DFT results

[optB88-vdW//rev-vdW-DF2] elementary step NH₃* → NH₂* + H* on F-covered Mo(110) with 10.7 preadsorbed F atoms per nm², 1.12 nm² of surface per periodic cell (remark: the same calculation in rev-vdW-DF2 missed its lab check on clean surfaces' barriers; the layer has a lower arrangement that the search missed; the barrier may be too high, as the path starts above the reactants' lowest state; any barrier to entering the layer is left out): transition-state energy relative to the gas-phase reactant = -0.30 eV
[rev-vdW-DF2] reaction Ru(cymene)(tmm)* → Ru(cyclo[C(CH(CH3)2)CHCHC(CH2)CHCH])(tmm)* + H* on Ru(0001) precovered with 5.0 H per nm², 1.59 nm² cell, cymene: p-cymene, tmm: trimethylenemethane (remark: this method missed its lab check on clean surfaces' barriers; the search may have missed a lower arrangement of the layer; any barrier to entering the layer is left out): transition-state energy relative to the gas-phase reactant = -1.37 eV